First-principles data

tetragonal AgAu5P (space group P4/mmm, no. 123), constrained to the MgAu5P lattice by OFR2 -> density of states within about 0.2 eV of the Fermi energy 0.356 states/eV per atom
Hf3ZnO (space group Cmcm) by GGA-PBEsol -> density of states within about 0.2 eV of the Fermi energy 0.595 states/eV per atom
cubic Mo3Fe (space group Pm-3n, no. 223) by BEEF-vdW -> density of states within about 0.2 eV of the Fermi energy 0.806 states/eV per atom, isotropic shear modulus μ (Hill approximation) 110.5 GPa, Young's modulus (Voigt–Reuss–Hill average) 286.0 GPa, c11 465.9 GPa, c12 113.4 GPa, c44 80.15 GPa
Zr4HfSiN2 (space group P-6m2), -1.2% biaxial strain in the (0001) plane by HSE06 hybrid DFT -> density of states within about 0.2 eV of the Fermi energy 0.478 states/eV per atom
tetragonal NiLi8 (space group I4/mmm, no. 139) by GGA-PBEsol -> density of states within about 0.2 eV of the Fermi energy 0.446 states/eV per atom
monoclinic HfZr2S3Te3 (space group Cm, no. 8), biaxial ε∥ = +2.4%, (001) plane by OFR2 -> density of states within about 0.2 eV of the Fermi energy 0.136 states/eV per atom
TaCo4Au (space group F-43m), spins alternating (001) planes by r2SCAN meta-GGA -> density of states within about 0.2 eV of the Fermi energy 0.665 states/eV per atom, highest spin magnetic moment among all atomic sites 1.154 μ_B, total energy with respect to the ferromagnetically initialised solution 162.5 meV per Co atom
tetragonal Ta4RuAu (space group P4/mmm, no. 123) by SCAN -> density of states within about 0.2 eV of the Fermi energy 0.972 states/eV per atom